Q: What does MS0 give for white tin (elemental tin)?
A: The near-Fermi-level density of states (DOS, window half-width ≈ 0.2 eV) is 0.450 states/eV per atom, the average vF is 13.32 10⁵ m/s and the total energy with respect to the diamond structure is 12.04 meV atom⁻¹.

Q: What does rev-vdW-DF2 give for CuBiO2 (No. 28) (remark: doubtful)?
A: The harmonic average of the effective mass of holes over crystal directions is 1.917 mₑ.